{"compound": "NaHgIn4", "space_group": "Pmmm", "method": "r2SCAN meta-GGA", "density [g/cm³]": 7.31, "cohesive energy [eV/atom]": 1.93, "states at Fermi level [per eV per atom]": 0.44}